## Cd-doped wurtzite ZnO with Cd on 8.33% of cation sites, biaxially strained (-1%) (0001) film, single Zn44Cd4O48 SQS, coherent polarization reversal through the layered hexagonal phase
r2SCAN+rVV10 results
remark: this method missed its lab check; real films switch at far lower fields
intrinsic coercive field from the path's steepest slope (forward): 44.8 MV/cm
intrinsic coercive field from the path's steepest slope (backward): 43.8 MV/cm

## β-Si3N4(0001) surface terminated with 6.0 NH2 and 6.0 NH per nm², band of the scissor of NH2 bonded to Hf and Si (3 modes per cell) at the reacting site before the step N-H* + N-HfCl3* → (N)2HfCl2* + HCl (earlier: HfCl4 binds at N-H and loses Cl as HCl), lateral cell size 1.5 nm²
PBEsol results
remark: not checked against measurements; rough, from few k-points
infrared intensity (per cell, summed over both in-plane directions): 23 km/mol

## 2H-MoS2 in P63/mmc, C on S's site next to a vacancy of S, 2H polytype, at the measured lattice, charge -1, Cs but nearly C3v symmetry, local vibrational mode: the highest of 3
RPBE results
harmonic wavenumber: 715 cm-1

## the reaction Si3H8* → SiH3SiH2SiH2* + H* on Si-terminated Mo3Si(110) precovered with 8.9 Si per nm², 1.35 nm² cell
rev-vdW-DF2 results
remark: this method missed its lab check on clean surfaces' barriers; it binds differently on the clean surface
energy of the transition state less that on the clean surface, both relative to the gas: 1.80 eV